Simulation summary

Calculations on HfTiGe (P4/nmm) with r2SCAN yield a lattice constant a of 3.793 Å, a lattice constant c of 7.343 Å, a density of 9.397 g/cm³, a mean distance to the nearest neighbour of 2.720 Å, a shortest distance from Hf to its first shell of neighbours of 2.772 Å and a longest distance from Hf to its first shell of neighbours of 2.788 Å.
With PBEsol, we obtain for WPt4Ni3 (I4/mmm) (remark: doubtful: the average over energy may be far from the value at the Fermi level itself, and can even change the other way) a density of states within about 0.2 eV of the Fermi level of 1.129 states/eV per atom.
With r²SCAN+D3(BJ), we obtain for C6H10Br2N2Pt (P21/c) (P = 4 GPa) (remark: doubtful: the cell isn't fully relaxed) an electron effective mass of 7.31 m_e.
Calculations on Gd2BiO2 (I4/mmm) (+2% biaxial strain in (001), no Poisson relaxation) with HSE06 yield a magnetic moment of 2.8 μB/atom.
Calculations on USbBi (P4/nmm) with HSE06 yield a magnetic moment of 0.0 μB/atom.
With PBEsol, we obtain for KAuS2O8 (P-1) (remark: doubtful) a hole mass (harmonic mean over directions) of 2.792 m_e.
With PBEsol, we obtain for Fe8Ag (I4/mmm) a formation energy of 0.2 eV/atom.
Calculations on scheelite LuVO4 with HSE06 yield an electron effective mass of 2.04 m_e.